Compound; System; Theory; Remark; Initial-state In 1s binding energy relative to the average for indium in the defect-free film [eV]; Initial-state In 1s core-level shift (CLS) from the same atom's binding energy in the pristine structure [eV]
amorphous InGaZnO4 of low density (4.75 g/cm³); "In atom (bonded to 5 O; 3.68 Å from the defect) at an O vacancy (charge 0; the missing O was bonded to 3 In; nearest metals In at 1.7 Å, In at 1.9 Å, In at 2.0 Å, Zn at 3.1 Å and Zn at 3.4 Å)"; r²SCAN; "not checked against measurements; a learned potential made the glass; with the core hole its sign may differ"; 0.08; 0.16